{"formula": "Sc2HfAlN", "sg": "P4/mmm", "xc": "MACE-MPA-0 (machine-learned potential)", "E_form [eV atom⁻¹]": -1.0}
{"formula": "GeNb3C3Sn", "sg": "Pmm2", "case": "+1% (001) biaxial strain", "xc": "LDA", "density of states within about 0.2 eV of the Fermi energy [states/eV per atom]": 0.511}
{"formula": "rhombohedral V2O3", "xc": "r2SCAN", "lowest zone-centre optic mode frequency (negative when imaginary) [1/cm]": 163.6}
{"formula": "ordered MoAs0.5P0.5", "sg": "Pmc21", "xc": "AM05", "volume [Å3/atom]": 15}
{"formula": "Ba2CuAu", "sg": "P63/mmc", "xc": "PBEsol", "density of states within about 0.2 eV of the Fermi energy [states/eV per atom]": 0.661}
{"formula": "Ti3PbB", "sg": "Pm-3m", "case": "in the Ti3GaB lattice", "xc": "r2SCAN", "remark": "without LO-TO splitting", "maximum zone-center phonon frequency (no LO-TO splitting) [1/cm]": 715}
{"formula": "LiNi2P2", "sg": "I4/mmm", "case": "+4.5% (001) biaxial strain", "xc": "r2SCAN", "density of states within about 0.2 eV of the Fermi energy [states/eV per atom]": 0.491, "energy difference ΔE with respect to the unstrained lattice [meV atom⁻¹]": 30.93, "mean biaxial stress (tension positive) [GPa]": 8.063}
{"formula": "PdPtSi2", "sg": "Pmc21", "xc": "AM05", "density of states within about 0.2 eV of the Fermi energy [states/eV per atom]": 0.263}